Computed values

Crystal	Space group	Case	Method	Remark	Transverse optical phonon frequency at the Γ point [cm-1]	experiment
rock-salt AgF	Fm3̄m, cubic	-	MS2	-	187	zone-centre TO phonon = 176 cm⁻¹ (low temperature)
zinc-blende BP	-	-	MS2	-	847	zone-centre TO phonon = 799 cm⁻¹ (zincblende, 298 K, Raman scattering)
xenotime ErPO₄	-	-	B3LYP	the highest polar mode's	1051	-
rock-salt CoO	Fm3̄m, cubic	-	r²SCAN0	-	368	zone-centre TO phonon = 349 cm⁻¹ (infrared)
rutile ZnF2	P42/mnm	-	revPBE	the highest polar mode's	323	-
rock-salt TmTe	Fm-3m	4f electrons in the valence	DFT (LDA)	-	139	zone-centre TO phonon = 115 cm⁻¹ (IR reflectivity)
zinc-blende InSb	F-43m	-	vdW-DF2	-	147	zone-centre TO phonon = 22.6 meV (zincblende, Raman spectroscopy)
WOCl₄	I4, tetragonal	-	hybrid DFT (HSE06)	the highest polar mode's	892	-
bismoclite (BiOCl)	-	-	DFT-PBE	the highest polar mode's	474	-
rock-salt CdO	-	-	RPBE	-	207	zone-centre TO phonon = 262 cm⁻¹
B1 LiCl	-	-	SCAN	-	199	zone-centre TO phonon = 191 cm⁻¹ (infrared reflectivity oscillator fit)
rock-salt MnO	Fm-3m	-	vdW-DF-cx	the mean of the levels into which its lower symmetry splits it	167	zone-centre TO phonon = 262 cm⁻¹ (rocksalt, 298 K, IR reflectance)
CdI2-type ZrSe₂	-	-	r²SCAN+rVV10	the highest polar mode's	252	-
zircon LuVO₄	-	-	r²SCAN0	the highest polar mode's	851	-
B2 CsCl	-	-	HSEsol	-	94.7	zone-centre TO phonon = 101 cm⁻¹ (CsCl type)
BN	F-43m	-	PET-MAD, harmonic, on a structure that the potential relaxed and DFT didn't	-	1021	zone-centre TO phonon = 1056 cm⁻¹ (cubic, polycrystal, 300 K, Raman)
Mg3Al2Si3O12	Ia-3d	-	DFT (r2SCAN)	the highest polar mode's	977	-
KPb₂Cl₅	P2₁/c, monoclinic	-	PBE0	it relaxed far from the starting structure; the highest polar mode's	214	-
rock-salt SrSe	-	-	revPBE	-	120	zone-centre TO phonon = 141 cm⁻¹
CsCl-type CsI	-	-	PET-OMat, harmonic, on a structure that the potential relaxed and DFT didn't	-	45.7	zone-centre TO phonon = 62 cm⁻¹ (infrared reflectivity oscillator fit)
perovskite KCuF₃	I4/mcm, tetragonal	-	r²SCAN+U	the highest polar mode's	496	-
cubic ZrO₂	Fm3̄m, cubic	-	SCAN	-	247	zone-centre TO phonon = 354 cm⁻¹ (fluorite)
rock-salt SnTe	Fm3̄m, cubic	-	PBEsol, harmonic, on the crystal relaxed again in that	-	33.8	zone-centre TO phonon = 3.2 meV (rock salt, 4 K)
zinc-blende InP	F-43m	-	MS2	-	299	zone-centre TO phonon = 307 cm⁻¹ (300 K)